[r²SCAN] CrSc2SbO8 in #65: lattice constant a = 6.513 Å, lattice constant b = 6.726 Å, lattice constant c = 6.156 Å
[r²SCAN] Hf3Si in #223: lattice constant a = 5.372 Å
[r²SCAN] AlGaMgO4 in #12, Sn_Ga center, 1 in every 6 substituted: lattice constant a = 9.424 Å, lattice constant b = 2.855 Å, lattice constant c = 9.626 Å, mean distance from the doped site to its 6 nearest neighbours = 2.155 Å, change in volume per atom = 3.340 %
[r²SCAN] Y4SbBi3 in P2/c, Te substituting for Bi (site 3 of 3), 16.7% Te: lattice constant a = 7.687 Å, lattice constant b = 8.873 Å, lattice constant c = 7.685 Å, mean distance from the doped site to its 6 nearest neighbours = 3.167 Å, change in volume per atom = -0.935 %
[GGA-PBEsol] Sc3Se in #82: lattice constant a = 11.03 Å, lattice constant c = 5.362 Å, density = 4.358 g/cm³, mean distance to the nearest neighbour = 2.754 Å, shortest distance between two atoms = 2.741 Å
[r²SCAN] ScNbAs in P4/nmm, Ta substituting for Nb, 1 in 8: lattice constant a = 3.856 Å, lattice constant c = 7.447 Å, mean distance from the doped site to its 8 nearest neighbours = 2.742 Å, change in volume per atom = -0.024 %
[r²SCAN] Sc6SiS5 in #12: lattice constant a = 6.447 Å, lattice constant b = 11.16 Å, lattice constant c = 6.444 Å
[r²SCAN] MoLa2O6 in #142, Cu_Mo center, 1 in every 4 substituted: lattice constant a = 5.817 Å, lattice constant c = 31.87 Å, mean distance from the doped site to its 4 nearest neighbours = 1.830 Å, change in volume per atom = -0.197 %